First-principles data

## VCs2Br5Cl (space group #42)
r2SCAN+U+rVV10 results
electron effective mass m*: 2.30 m₀